{"compound": "OH-terminated amorphous HfO2 (6.7 OH nm⁻²)", "system": "reaction O-H* + HfCl4 → O-HfCl3* + HCl at a full inhibitor layer of aniline (bound by aniline + OH* → C6H6N* + H2O; 4.2 per nm²), less one molecule per cell,, 1.19 nm² cell", "method": "HSE06-D3(BJ)//r2SCAN+rVV10", "remark": "not checked against measurements; one patch of a glass that a learned potential made", "reaction energy (from the separated reactants to the separated products) [eV]": -0.90}
{"compound": "clean Ru(0001)", "system": "band of the Mo-O stretch of O bonded to Mo and Ru (one mode per cell) at the reacting site after the step MoOCl4 → MoOCl3* + Cl*, 1.0 nm² cell", "method": "r2SCAN+rVV10", "remark": "such values missed their lab check in r2SCAN+rVV10; the product may have lower forms", "harmonic wavenumber [cm-1]": 767}
{"compound": "Si0.5Ge0.5(100)-(2×1), with one Cl on each dimer atom", "system": "etch step (*Si)2GeCl2 + Cl(g) → (*Si)GeCl3 + *Si• (Cl• breaking the Ge-Si back bond, from the Ge side; once the site has reacted with 1 Cl2), at a site where one Ge atom starts bonded to Cl at 2.14, Cl at 2.24, Si at 2.37, Si at 2.46 Å, 1.22 nm² cell", "method": "RPBE//r2SCAN+rVV10", "remark": "not checked against measurements; includes the strain of a crowded layer; its electronic state is in doubt; one random arrangement of the alloy; without the halogen atom's spin-orbit coupling", "reaction energy (from the separated reactants to the product, at the best site found) [eV]": -1.60}
{"compound": "Σ13(320) symmetric tilt grain boundary about the [001] axis in fcc gold", "method": "r2SCAN meta-GGA", "remark": "not checked against measurements", "work of separation to the crystal's plain, relaxed faces [J/m²]": 1.88, "work of cleaving the perfect crystal on the boundary's planes [J/m²]": 2.26}